Computed values

Calculations on a film of Zr(0001) on Sr-terminated SrZrO3(010) with r²SCAN+rVV10 yield an interfacial separation of 2.53 Å.
Calculations on CaTi in contact with amorphous ZrO2 with DFT-r2SCAN (remark: a learned potential made the glass; this method failed a lab check: effective work function on HfO₂) yield an EWF of 3.563 eV.
Calculations on a film of Pm-3m PaIr3(100) on I41/amd Mg2NF(001) with r²SCAN+rVV10 yield a minimum atom–atom distance between film and substrate of 2.15 Å and an interface dipole Δ of 1.76 eV.
Calculations on a film of Pm-3m RbCaF3(100) on Pnma SrIn2O4(001) with r²SCAN+rVV10 yield a work of separation of 1.31 J m⁻², a minimum atom–atom distance between film and substrate of 2.34 Å and an interface dipole Δ of -1.53 eV.